DFT results

compound; space group; theory; remark; K/G; longitudinal sound velocity vL [km/s]; shear-wave speed cs [km/s]; Debye velocity [km/s]; Debye temperature [K]; κL,min [W m⁻¹ K⁻¹]
orthorhombic YbLaO3; Pnma; r²SCAN; -; 2.19; 5.47; 2.91; 3.26; 395; 1.0
Sr2CoN2; I4/mmm; r²SCAN; -; 1.82; 5.29; 2.98; 3.32; 373; 0.89
InZr2Hf; P4/mmm; r²SCAN; metallic, and in good metals electrons carry most of the heat; 1.77; 4.49; 2.55; 2.84; 301; 0.68
ZnCu2Pt3; P-3m1; r²SCAN; metallic, and in good metals electrons carry most of the heat; 3.72; 4.24; 1.89; 2.13; 266; 0.78